{"compound": "Al3Sc", "space_group": "Pm-3m", "system": "L1₂, equal biaxial tensile strain within (110), zero stress normal to the plane", "method": "DFT-PBEsol", "remark": "past the first instability in r2SCAN", "average in-plane true stress at 14% biaxial strain [GPa]": 14.8, "average in-plane true stress at 16% biaxial strain [GPa]": 15.4, "average in-plane true stress at 18% biaxial strain [GPa]": 15.7, "average in-plane true stress at 20% biaxial strain [GPa]": 15.7, "average in-plane true stress at 22% biaxial strain [GPa]": 15.6, "average in-plane true stress at 24% biaxial strain [GPa]": 15.5}
{"compound": "PtAl2", "space_group": "Fm-3m", "system": "fluorite structure, equibiaxial tensile strain in the (110) plane, relaxed along the plane normal", "method": "RPBE", "remark": "past the first instability in r2SCAN", "average in-plane true stress at 4% biaxial strain [GPa]": 4.49, "average in-plane true stress at 4.9% biaxial strain [GPa]": 4.70, "average in-plane true stress at 5.2% biaxial strain [GPa]": 4.68, "average in-plane true stress at 5.4% biaxial strain [GPa]": 4.66, "average in-plane true stress at 5.7% biaxial strain [GPa]": 4.56, "average in-plane true stress at 6% biaxial strain [GPa]": 4.35}
{"compound": "CdTe", "space_group": "F-43m", "system": "isotropic in-plane tensile strain, (100) orientation, out-of-plane lattice spacing optimized", "method": "RPBE", "average in-plane true stress at 12% biaxial strain [GPa]": 3.31, "average in-plane true stress at 14% biaxial strain [GPa]": 3.76, "average in-plane true stress at 16% biaxial strain [GPa]": 4.24, "average in-plane true stress at 18% biaxial strain [GPa]": 4.74}
{"compound": "LiTaO3", "space_group": "R3c", "system": "LiNbO3 prototype, isotropic in-plane tensile strain in (0001), out-of-plane dimension relaxed", "method": "DFT-PBEsol", "remark": "past the first instability in r2SCAN", "average in-plane true stress at 8% biaxial strain [GPa]": 11.6, "average in-plane true stress at 9.3% biaxial strain [GPa]": 11.6, "average in-plane true stress at 10% biaxial strain [GPa]": 11.6, "average in-plane true stress at 11% biaxial strain [GPa]": 11.4, "average in-plane true stress at 12% biaxial strain [GPa]": 13.0}